Simulation summary

unsupported (111) thin film of fluorite-structured CeO2 (Fm-3m) with 6 cation layers, 1×2, bare, 2 Y for Ce and 1 O vacancy per cell (102 Å²), dopants in the cation layer just beneath the outermost one by one-shot HSE06 on r²SCAN+rVV10 orbitals and geometries (remark: the same calculation in r2SCAN+rVV10 missed its lab check) → segregation energy ΔE_seg (zero for Y at the film centre, negative = more stable) -0.221 eV per Y
unsupported 6-cation-layer (001) slab cleaved from ferroelectric o-HfO2 (Pca21), polar c axis, 1 × 2 in-plane cell, 2 OH⁻/H⁺ pairs (OH⁻ added to the positive face, H⁺ to the negative face), 1 substitutional Y_Hf and 1 interstitial H per 52 Å² cell, dopants at the positive face in its outermost cation layer by r²SCAN on r²SCAN+rVV10 geometries (remark: the same calculation in r2SCAN+rVV10 missed its lab check; includes a rearrangement of a face with the dopants in the middle) → segregation energy ΔE_seg (zero for Y at the film centre, negative = more stable) -1.113 eV per Y
unsupported 6-cation-layer (010) slab cleaved from ferroelectric o-ZrO2 (Pca21), polar c direction, nothing adsorbed, each 54 Å² 2×1 cell with 1 O vacancy and 2 Y in place of Zr, Y in the second cation plane from the top by PBEsol on r²SCAN+rVV10 geometries (remark: the same calculation in r2SCAN+rVV10 missed its lab check; the doped film is only metastable; the doped film is only metastable with the dopants in the middle; includes a rearrangement of a face with the dopants in the middle) → segregation energy ΔE_seg (zero for Y at the film centre, negative = more stable) 0.186 eV per Y
vacuum-separated Hf0.5Zr0.5O2 (101) slab containing 6 cation planes and constructed from the tetragonal structure (space group P42/nmc), indexed on a 3.6 × 3.6 × 5.2 Å cell, Hf and Zr in alternate planes, bare, doped with 1 Y for Hf and 1 interstitial H per 45 Å² cell, dopants in the second cation layer by r²SCAN on r²SCAN+rVV10 geometries (remark: the same calculation in r2SCAN+rVV10 missed its lab check; the doped film is only metastable; the doped film is only metastable with the dopants in the middle) → segregation energy ΔE_seg (zero for Y at the film centre, negative = more stable) -0.542 eV per Y